According to WC, FeCo3PtNi3 (P-4m2, #115) has an electronic DOS in a window of about ±0.4 eV centered on the Fermi energy of 1.145 states/eV per atom, a spin polarisation in the vicinity of the Fermi level of -45.80 % and a largest single-site spin moment (m_max) of 2.635 μ_B.

At the GGA-PBEsol level, Ti2BiAlO6 (R3, #146) shows a cell volume per atom of 11.0 Å3/atom.